compound	symmetry	case	theory	remark	result
orthorhombic Ca2MoO4	No. 61	at 300 K	r²SCAN+U	-	lattice thermal conductivity 5.7 W/(m K); isotopically pure lattice thermal conductivity 5.8 W/(m K); lattice thermal conductivity in 100 nm grains 4.2 W/(m K); lattice thermal diffusivity 2.3 mm²/s; isochoric heat capacity 2.52 MJ/(m³ K); heat capacity weighted anharmonic linewidth percent of frequency 2.0
Li2W2O7	P-1	at 300 K	DFT-r2SCAN	-	median speed (heat carriers along the worst direction) 1.6 km/s; median lifetime (heat carriers along the worst direction) 27 ps
orthorhombic Cu2ZnSnSe2S2	No. 42	hole transport	r²SCAN with spin–orbit coupling	The undoped crystal's own electrons and holes change the coefficient by 10 μV/K or more up to 10¹⁸ per cm³ at 300 K, up to 10¹⁹ at 600 K and up to 10²⁰ at 900 K, and the second set's often at heavier doping and lower temperature too. Those values, of which some even have their sign reversed, hang on the gap, and on giving electrons and holes the same relaxation time. r2SCAN usually makes a gap too narrow. HSE06 gives these bands a gap of 0.82 eV	Seebeck coefficient at 300 K (doping 1e+18 per cm³) 278 μV/K; Seebeck coefficient at 300 K (doping 1e+19 per cm³) 293 μV/K; Seebeck coefficient at 300 K (doping 1e+20 per cm³) 150 μV/K; Seebeck coefficient at 300 K (doping 1e+21 per cm³) 66 μV/K
triclinic BaCu2P2S6	No. 2	-	DFT-r2SCAN	without LO-TO splitting	highest zone-center phonon frequency 569 cm-1
monoclinic Sr6AlRu2O12	No. 12	-	DFT-r2SCAN	-	rms displacement at 298 K (Ru, a) 0.051 Å; rms displacement at 298 K (Ru, b) 0.053 Å; rms displacement at 298 K (Ru, c) 0.056 Å; rms displacement at 298 K (O, a) 0.088 Å; rms displacement at 298 K (O, b) 0.089 Å; rms displacement at 298 K (O, c) 0.086 Å
alpha-cristobalite SiO2	P41212	-	DFT-r2SCAN	-	electron Frohlich coupling 1.73; electron polaron binding 183 meV; electron polaron mass 0.75 m_e; hole Frohlich coupling 3.62; hole polaron binding 395 meV; hole polaron mass 5.1 m_e
rhombohedral SbSiTe3	No. 148	CB electrons	HSE06 with spin–orbit coupling	-	Seebeck coefficient at 900 K (doping 1e+18 per cm³) -370 μV/K; Seebeck coefficient at 900 K (doping 1e+19 per cm³) -332 μV/K; Seebeck coefficient at 900 K (doping 1e+20 per cm³) -199 μV/K; Seebeck coefficient at 900 K (doping 1e+21 per cm³) -88 μV/K
hexagonal NbAu2	No. 191	at 600 K	DFT-r2SCAN	These force constants put the top of the spectrum at 198 cm⁻¹, where frozen waves give 189, so the fit is doubtful; metallic, and in good metals electrons carry most of the heat; by PBEsol + spin-orbit coupling, their part is 53 W/(m K) at 300 K; the lattice part leaves out scattering by electrons, so may be too high	lattice thermal conductivity 5.1 W/(m K); isotopically pure lattice thermal conductivity 5.1 W/(m K); lattice thermal conductivity in 100 nm grains 4.4 W/(m K); lattice thermal diffusivity 2.1 mm²/s; isochoric heat capacity 2.39 MJ/(m³ K); heat capacity weighted anharmonic linewidth percent of frequency 2.6